DFT results

fluorite-type NiSi$_2$(1 1 1) surface, d$_{slab}$ = 6.3 Å
functional: DFT (PBE)
mean distance to the nearest neighbour: 2.328 Å
distance between the film's outermost nuclei: 4.440 Å
shortest distance between two atoms: 2.328 Å

monoclinic InAl$_6$P$_7$ (Cm), In$_\text{Al}^{0}$ (site 4 of 6), simulation box of 42 atoms
functional: PBEsol0
remark: doubtful
theoretical widest gap near the Fermi level: 2.372 eV

TaW, film, in (100) orientation,, film thickness ~11 Å
functional: DFT (PBEsol)
work function: 4.1 eV

In2Mn2O7 (Fd-3m)
functional: revTPSS
largest spin moment on one atom: 2.842 μB

monoclinic Zn$_2$InAl$_3$O$_8$ (Cm)
functional: PBEsol+D3(BJ)
remark: doubtful: it includes the strain energy of another functional's geometry
energy of formation: -2.3 eV/atom

YInAlN3 (Cm)
functional: DFT (PBE)
theoretical band gap: 2.0 eV

InSb, film, in (100) orientation,, ~12 Å thick, outermost Sb replaced by N
functional: DFT (LDA)
remark: doubtful
work function: 5.2 eV

monoclinic Ru$_2$Ni$_2$Cu(0 0 1) surface (C2/m), d$_{slab}$ = 5.4 Å
functional: DFT (PBEsol)
work function: 5.0 eV

rhombohedral Rb$_2$Sn$_2$O$_3$ (R-3m), V$_\text{O}^{0}$, 28 atoms per supercell, pure elements as reference
functional: MACE-MPA-0 (machine-learned potential)
defect formation energy: 4.0 eV

orthorhombic ThPd (Pnma)
functional: DFT (PBEsol)
lowest optical phonon at the zone centre (negative if imaginary): 50.42 cm⁻¹

ordered SiAs$_{0.5}$P$_{0.5}$, ultrathin sheet
functional: hybrid DFT (HSE06)
theoretical band gap: 2.5 eV

TiTaC2 (R-3m), (10-10) surface, 3.6 Å film
functional: DFT (PBEsol)
surface energy: 3.3 J/m2

hexagonal TaMoS$_4$ (P-6m2)
functional: DFT (PBE)
density of states within about 0.4 eV of the Fermi level: 0.331 states/eV per atom

tetragonal Sc$_2$GaN$_3$(0 0 1) surface (I4/mmm), d$_{slab}$ = 13.2 Å
functional: DFT (LDA)
ionization energy: 3.9 eV

trigonal GaAlNAs (P3m1)
functional: DFT (PBEsol)
density of states within about 0.2 eV of the Fermi level: 0.146 states/eV per atom
mean Fermi velocity: 4.144 10⁵ m/s

hexagonal TiPdGe (P-62m)
functional: DFT (PBE)
remark: doubtful
density of states within about 0.2 eV of the Fermi level: 0.499 states/eV per atom